First-principles data

formula	method	remark	result
H-transfer step from adsorbed CH3C(C)CH2 to the Ru(10-15) surface, CH3C(C)CH2* → CH3C(C)CH* + H*	harmonic transition-state theory on optB88-vdW//rev-vdW-DF2	the same calculation in rev-vdW-DF2 missed its lab check on barriers	log10 of the forward rate constant in s⁻¹ (200 °C) 10.8; log10 of the forward rate constant in s⁻¹ (300 °C) 11.3; log10 of the forward rate constant in s⁻¹ (400 °C) 11.6; log10 of the backward rate constant in s⁻¹ (300 °C, per site at unit coverages) 7.1
Cl-transfer step from adsorbed Mo(CH3)Cl to the Mo(110) surface, Mo(CH3)Cl* → Mo(CH3)* + Cl*	harmonic transition-state theory on r2SCAN+rVV10//rev-vdW-DF2	the same calculation in rev-vdW-DF2 missed its lab check on barriers; an earlier saddle may be higher	log10 of the forward rate constant in s⁻¹ (200 °C) 8.6; log10 of the forward rate constant in s⁻¹ (300 °C) 9.3; log10 of the forward rate constant in s⁻¹ (400 °C) 9.8; log10 of the backward rate constant in s⁻¹ (300 °C, per site at unit coverages) 11.4
reaction Rh(Cp)* + O* → Rh* + cyclo[CH(O)CHCHCHCH]* on Rh(211)	harmonic transition-state theory on RPBE//rev-vdW-DF2	the saddle is only one stage's, and another may be higher; a much lower path may exist; DFT didn't follow the whole path	log10 of the forward rate constant in s⁻¹ (200 °C, per site at unit coverages) -12.5; log10 of the forward rate constant in s⁻¹ (300 °C, per site at unit coverages) -8.0; log10 of the forward rate constant in s⁻¹ (400 °C, per site at unit coverages) -4.9; log10 of the backward rate constant in s⁻¹ (300 °C, per site at unit coverages) 2.2
reaction Si(CH3)3(N(C(CH3)(NCH3))(CH3))* → Si(CH3)2(N(C(CH3)(NCH3))(CH3))* + CH3* on Ir(111)	harmonic transition-state theory on r2SCAN+rVV10//rev-vdW-DF2	the same calculation in rev-vdW-DF2 missed its lab check on barriers	log10 of the forward rate constant in s⁻¹ (200 °C) 5.9; log10 of the forward rate constant in s⁻¹ (300 °C) 6.9; log10 of the forward rate constant in s⁻¹ (400 °C) 7.7; log10 of the backward rate constant in s⁻¹ (300 °C, per site at unit coverages) -4.8; log10 of the reaction probability per collision from the gas (300 °C) 0.0